| Compound | Symmetry | Case | Functional | Result |
|---|---|---|---|---|
| (110) SnSi2Ge3 surface | Cmc2_1 | film thickness: 7.9 Å, termination: H | HSE | EA 3.01 eV |
| V6IrNi | Pm-3 | Co substituting for Ir, 1 in 4 | GAM | near-Fermi-level density of states (DOS, window half-width ≈ 0.4 eV) 1.150 states/eV per atom |